{"formula": "O6 Sc1 V2", "sg": "P1", "case": "temperature: 300", "xc": "r2SCAN+U", "remark": "without scattering by spins", "lattice thermal conductivity in its best direction at 300 K by the Boltzmann equation in r2SCAN+U [W/(m K)]": 4.83, "mean lattice thermal conductivity with one isotope of each element at 300 K by the Boltzmann equation in r2SCAN+U [W/(m K)]": 4.12, "lattice thermal conductivity along a at 300 K by the Boltzmann equation in r2SCAN+U [W/(m K)]": 4.02, "lattice thermal conductivity along b at 300 K by the Boltzmann equation in r2SCAN+U [W/(m K)]": 3.71, "lattice thermal conductivity along c at 300 K by the Boltzmann equation in r2SCAN+U [W/(m K)]": 4.57}
{"formula": "NiTiTeO6", "sg": "P42nm", "case": "temperature: 300", "xc": "r2SCAN+U", "remark": "without scattering by spins", "lattice thermal conductivity in its best direction at 300 K by the Boltzmann equation in r2SCAN+U [W/(m K)]": 15.73, "mean lattice thermal conductivity with one isotope of each element at 300 K by the Boltzmann equation in r2SCAN+U [W/(m K)]": 15.93, "lattice thermal conductivity along a at 300 K by the Boltzmann equation in r2SCAN+U [W/(m K)]": 15.73, "lattice thermal conductivity along b at 300 K by the Boltzmann equation in r2SCAN+U [W/(m K)]": 15.73, "lattice thermal conductivity along c at 300 K by the Boltzmann equation in r2SCAN+U [W/(m K)]": 15.59}
{"formula": "CuMnCl3", "sg": "C2/m", "case": "temperature: 300", "xc": "r2SCAN+U+rVV10", "remark": "without scattering by spins", "lattice thermal conductivity in its best direction at 300 K by the Boltzmann equation in r2SCAN+U [W/(m K)]": 1.81, "mean lattice thermal conductivity with one isotope of each element at 300 K by the Boltzmann equation in r2SCAN+U [W/(m K)]": 1.41, "lattice thermal conductivity along a at 300 K by the Boltzmann equation in r2SCAN+U [W/(m K)]": 1.81, "lattice thermal conductivity along b at 300 K by the Boltzmann equation in r2SCAN+U [W/(m K)]": 1.74, "lattice thermal conductivity along c at 300 K by the Boltzmann equation in r2SCAN+U [W/(m K)]": 0.81}
{"formula": "PdV2O6", "sg": "P-1", "case": "temperature: 300", "xc": "r2SCAN+U", "lattice thermal conductivity in its best direction at 300 K by the Boltzmann equation in r2SCAN+U [W/(m K)]": 7.31, "mean lattice thermal conductivity with one isotope of each element at 300 K by the Boltzmann equation in r2SCAN+U [W/(m K)]": 5.70, "share of the heat-carrying phonons' scattering that is by four-phonon collisions at 300 K by the Boltzmann equation in r2SCAN+U [%]": 17.8, "free path beyond which half of the heat is carried at 300 K by the Boltzmann equation in r2SCAN+U [nm]": 10.6, "lattice thermal conductivity along a at 300 K by the Boltzmann equation in r2SCAN+U [W/(m K)]": 5.75, "lattice thermal conductivity along b at 300 K by the Boltzmann equation in r2SCAN+U [W/(m K)]": 6.21}
{"formula": "Cu5 O10 P2", "sg": "P1̄", "case": "temperature: 300", "xc": "r2SCAN+U", "remark": "without scattering by spins", "lattice thermal conductivity in its best direction at 300 K by the Boltzmann equation in r2SCAN+U [W/(m K)]": 2.07, "mean lattice thermal conductivity with one isotope of each element at 300 K by the Boltzmann equation in r2SCAN+U [W/(m K)]": 1.53, "lattice thermal conductivity along a at 300 K by the Boltzmann equation in r2SCAN+U [W/(m K)]": 1.75, "lattice thermal conductivity along b at 300 K by the Boltzmann equation in r2SCAN+U [W/(m K)]": 1.58, "lattice thermal conductivity along c at 300 K by the Boltzmann equation in r2SCAN+U [W/(m K)]": 1.39}
{"formula": "Mn1 O3 Zr1", "sg": "R3̄", "case": "temperature: 300", "xc": "r2SCAN+U", "remark": "without scattering by spins", "lattice thermal conductivity in its best direction at 300 K by the Boltzmann equation in r2SCAN+U [W/(m K)]": 6.78, "mean lattice thermal conductivity with one isotope of each element at 300 K by the Boltzmann equation in r2SCAN+U [W/(m K)]": 6.47, "lattice thermal conductivity along a at 300 K by the Boltzmann equation in r2SCAN+U [W/(m K)]": 6.78, "lattice thermal conductivity along b at 300 K by the Boltzmann equation in r2SCAN+U [W/(m K)]": 6.78, "lattice thermal conductivity along c at 300 K by the Boltzmann equation in r2SCAN+U [W/(m K)]": 5.76}
{"formula": "LaMoO3", "sg": "Pnma", "case": "temperature: 300", "xc": "r2SCAN+U", "remark": "without scattering by spins", "lattice thermal conductivity in its best direction at 300 K by the Boltzmann equation in r2SCAN+U [W/(m K)]": 5.41, "mean lattice thermal conductivity with one isotope of each element at 300 K by the Boltzmann equation in r2SCAN+U [W/(m K)]": 5.30, "lattice thermal conductivity along a at 300 K by the Boltzmann equation in r2SCAN+U [W/(m K)]": 5.30, "lattice thermal conductivity along b at 300 K by the Boltzmann equation in r2SCAN+U [W/(m K)]": 5.02, "lattice thermal conductivity along c at 300 K by the Boltzmann equation in r2SCAN+U [W/(m K)]": 5.41}
{"formula": "wolframite-type MnWO₄", "case": "temperature: 300", "xc": "r2SCAN+U", "remark": "without scattering by spins", "lattice thermal conductivity in its best direction at 300 K by the Boltzmann equation in r2SCAN+U [W/(m K)]": 7.68, "mean lattice thermal conductivity with one isotope of each element at 300 K by the Boltzmann equation in r2SCAN+U [W/(m K)]": 5.45, "lattice thermal conductivity along a at 300 K by the Boltzmann equation in r2SCAN+U [W/(m K)]": 5.04, "lattice thermal conductivity along b at 300 K by the Boltzmann equation in r2SCAN+U [W/(m K)]": 3.60, "lattice thermal conductivity along c at 300 K by the Boltzmann equation in r2SCAN+U [W/(m K)]": 7.64}
{"formula": "Ca1 Cu2 O8 V2", "sg": "P1̄", "case": "temperature: 300", "xc": "r2SCAN+U", "remark": "without scattering by spins", "lattice thermal conductivity in its best direction at 300 K by the Boltzmann equation in r2SCAN+U [W/(m K)]": 2.37, "mean lattice thermal conductivity with one isotope of each element at 300 K by the Boltzmann equation in r2SCAN+U [W/(m K)]": 1.90, "lattice thermal conductivity along a at 300 K by the Boltzmann equation in r2SCAN+U [W/(m K)]": 1.81, "lattice thermal conductivity along b at 300 K by the Boltzmann equation in r2SCAN+U [W/(m K)]": 1.78, "lattice thermal conductivity along c at 300 K by the Boltzmann equation in r2SCAN+U [W/(m K)]": 2.34}
{"formula": "F6 Mg2 Mn1", "sg": "P4₂/mnm", "case": "temperature: 300", "xc": "r2SCAN+U", "remark": "without scattering by spins", "lattice thermal conductivity in its best direction at 300 K by the Boltzmann equation in r2SCAN+U [W/(m K)]": 10.06, "mean lattice thermal conductivity with one isotope of each element at 300 K by the Boltzmann equation in r2SCAN+U [W/(m K)]": 9.04, "lattice thermal conductivity along a at 300 K by the Boltzmann equation in r2SCAN+U [W/(m K)]": 8.41, "lattice thermal conductivity along b at 300 K by the Boltzmann equation in r2SCAN+U [W/(m K)]": 8.41, "lattice thermal conductivity along c at 300 K by the Boltzmann equation in r2SCAN+U [W/(m K)]": 10.06}
{"formula": "O3 Sc1 V1", "sg": "Ibca", "case": "temperature: 300", "xc": "r2SCAN+U", "remark": "without scattering by spins", "lattice thermal conductivity in its best direction at 300 K by the Boltzmann equation in r2SCAN+U [W/(m K)]": 16.75, "mean lattice thermal conductivity with one isotope of each element at 300 K by the Boltzmann equation in r2SCAN+U [W/(m K)]": 16.13, "lattice thermal conductivity along a at 300 K by the Boltzmann equation in r2SCAN+U [W/(m K)]": 16.75, "lattice thermal conductivity along b at 300 K by the Boltzmann equation in r2SCAN+U [W/(m K)]": 16.67, "lattice thermal conductivity along c at 300 K by the Boltzmann equation in r2SCAN+U [W/(m K)]": 14.96}
{"formula": "Cu3 Fe2 Mg1 O8", "sg": "C2/m", "case": "temperature: 300, grain: 20", "xc": "r2SCAN+U", "remark": "without scattering by electrons or spins", "lattice thermal conductivity in its best direction at 300 K by the Boltzmann equation in r2SCAN+U [W/(m K)]": 19.39, "mean lattice thermal conductivity with one isotope of each element at 300 K by the Boltzmann equation in r2SCAN+U [W/(m K)]": 17.87, "lattice thermal conductivity along a at 300 K by the Boltzmann equation in r2SCAN+U [W/(m K)]": 15.22, "lattice thermal conductivity along b at 300 K by the Boltzmann equation in r2SCAN+U [W/(m K)]": 19.39, "lattice thermal conductivity along c at 300 K by the Boltzmann equation in r2SCAN+U [W/(m K)]": 18.60}